DFT results

- OH-terminated α-cristobalite SiO$_{2}$(101) with 4.9 single Si-OH groups per nm², band of the Si-O stretch of OH bonded to Si and Y (one mode per cell) at the reacting site before the step Y-O-H* + HfCl4 → Y-O-HfCl3* + HCl (earlier: YCp3 binds at O-H and loses Cp as CpH, then H2O replaces the grafted group's Cp with OH, releasing CpH (twice)), cell covering 1.6 square nanometres: rev-vdW-DF2 (remark: one OH had gained or lost an atom beforehand, which the equation doesn't show) mean bond distance of the stretching bonds 1.668 Å
- amorphous In-Ga-Zn oxide (In:Ga:Zn = 4:1:1), Zn atom (with a share of the trapped electrons; neighbours O at 1.90, 2.03 and 2.15 Å; nearest metal Ga at 2.41 Å; 1.73 Å from the defect) at an O vacancy (charge 0; the missing O was bonded to 2 In, 1 Ga and 1 Zn; nearest metals Zn at 1.7 Å, Ga at 2.0 Å, In at 2.4 Å, In at 2.6 Å and Ga at 3.2 Å): r2SCAN (remark: a learned potential made the glass) defect-induced increase in the s-electron population of the atom's sphere 0.06
- aqueous oxidation of the Ge-Ge bond of Ge(OGeH3)(GeH3)2-GeH3 (a cluster model of germanium under its native oxide) by peracetic acid, 1 M etchant, +3 explicit H2O, multi-step oxidation: ωB97M-V/C-PCM//B3LYP-D4 (remark: this method missed its lab check; the change with temperature is unreliable; probably too high, as this functional overestimates saddles with a long O-O bond; ωB97M-V's barriers for Ge and SiGe are far above those from measured etch rates) common logarithm of the transition-state theory (TST) rate per bond per second in 1 molar etchant at 80 °C -6.1
- reaction Cu(Me-amd)* → Cu(CH3NC(CH3)NCH2)* + H* on Al-terminated θ-CuAl2(001) precovered with 6.2 C2H5 per nm², 1.46 nm² cell, Me-amd: N,N'-dimethylacetamidinate: rev-vdW-DF2 (remark: this method missed its lab check on clean surfaces' barriers; the layer has a lower arrangement that the search missed; the surface itself rearranges; the layer rearranges into a higher form than its reference, and a lower one may exist) E$_{TS}$ relative to the gas-phase reactant -0.98 eV, coverage-induced shift of the transition-state energy from its clean-surface value, both relative to the gas phase 2.76 eV
- orthorhombic titanium silicide TiSi$_{2}$ in Cmcm, orthorhombic, diffusion of interstitial Cl, Cl kick-out mechanism on the Si sublattice, rate-limiting saddle for three-dimensional diffusion, 3 Si and 4 Ti around Cl, host Si relaxed off-site: r2SCAN (remark: rough, from a coarse k-mesh) relaxation volume 29.1 Å³
- symmetric Σ7 (321)[-111] tilt grain boundary in NiAl (CsCl structure) decorated with Ti on Ni sites, 3.26 solute atoms/nm²: r²SCAN + Landauer transport (remark: this method missed its lab check on pure metals' clean boundaries; may not be converged) RA_doped − RA_clean 0.322 fΩ m², specific resistance 1.06 fΩ m², mean electron reflectivity 52.6 %, Landauer conductance per unit cross-sectional area 0.4959 ×10¹⁵ S/m²
- superlattice of alternating (001) layers of perovskite BaTiO$_{3}$ and BaSnO$_{3}$, 2 and 2 cation planes in turn, stress-free, space group Amm2, pseudocubic axes a ≤ b, single domain at 0 K and fixed strain: PBEsol (remark: the same calculation in r2SCAN+rVV10 missed its lab check; its symmetry isn't settled) out-of-plane ε$_{r}$ between E = ±1 MV/cm 32.3, electric-field-induced polarisation along the stacking direction at 1 MV/cm 2.78 μC/cm2, energy storage density (ESD) for a cross-plane field of 1 MV/cm 1.39 J/cm³
- (2×1) Si$_{0.5}$Ge$_{0.5}$(100) with one hydrogen atom chemisorbed on each atom of the surface dimers, etch step (*Si)GeH3 + *Ge-H → *Si + *Ge + GeH4(g) (GeH4 leaving, with a neighbour's H; once the site has reacted with 2 H2), Ge center with bond distances of 1.53, 1.53 and 1.54 Å to H and 2.40 Å to Si before reaction, 2.40 Å bond cleaved, 1.22 nm² simulation cell: HSE06-D3(BJ)//r²SCAN+rVV10 (remark: r2SCAN+rVV10 missed its lab check on desorption; may include the relief of strain in an etched pit; one random arrangement of the alloy) reaction energy to separated products 1.65 eV, desorption energy of the gas-phase product 0.39 eV
- single-layer SnS-type Ge$_{2}$SSe with upper Ge/S and lower Ge/Se atoms, geometry optimization started from a polar phase: PBEsol (remark: not checked against measurements) lattice constant along the armchair direction 4.065 Å, zigzag lattice constant 3.846 Å, thickness measured from the bottom atomic plane to the top atomic plane 2.49 Å, polar cation displacement along the armchair direction 0.308 Å, 2D polarisation P$_{∥}$ parallel to the layer 330 pC/m, out-of-plane electrostatic potential difference Δφ, vacuum above minus below -0.008 V
- hydroxyl-terminated β-Ga$_{2}$O$_{3}$(010), 5.8 terminal OH and 5.8 bridging OH per nm², reaction O-Sn(iPr)(NMe2)2* + H2O → O-Sn(iPr)(NMe2)(OH)* + HNMe2 (co-reactant's ligand exchange; following O-H* + Sn(iPr)(NMe2)3 → O-Sn(iPr)(NMe2)2* + HNMe2; the grafted Sn is bonded to one O and two OH of the surface), cell cross-section 1.37 nm² parallel to the surface: ωB97M-V//r²SCAN+rVV10 (remark: r2SCAN+rVV10 missed its lab check on barriers; a barrierless path may exist; a higher saddle may lie on the way; other bonds change too; the barrier may be largely the molecule's release from another site; the path ends above the lowest product, and the step's own rise may be far lower; the reference surface relaxed to a lower form) max(E$_{j}$ − E$_{i}$) over all states i and later states j of the reaction path, including the desorbed state 1.42 eV
- elementary step CH$_{3}$CH$_{2}$I* → CH$_{2}$CH$_{2}$I* + H* on CH$_{2}$CHCH$_{2}$-covered Ru(0001) with 2.9 preadsorbed CH$_{2}$CHCH$_{2}$ per nm², 1.02 nm² of surface per periodic cell: harmonic transition-state theory on RPBE//rev-vdW-DF2 (remark: an adsorbed state may be short-lived) log10 of the backward rate constant in site⁻¹ s⁻¹ at 300 °C and unit coverages 10.7
- hydroxylated wurtzite ZnO(0001) (5.6 bridging OH/nm²), surface O atom (bonded to 2 Zn, and to Ga of the adsorbate; 0.1 Å above the adsorbate-free surface's top heavy atom) beside the adsorbed product of the step O-H* + O-GaMe2* → (O)2GaMe* + CH4 (earlier: GaMe3 binds at O-H and loses Me as CH4), adsorbed at an areal density of 0.92/nm²: r²SCAN+rVV10 (remark: the slab has an unscreened polarization field; the product may have lower forms) min. O-Zn bond distance 2.02 Å, distance from O to its farthest bonded Zn neighbor 2.07 Å, distance from surface O to the bonded Ga atom of the adsorbate 1.87 Å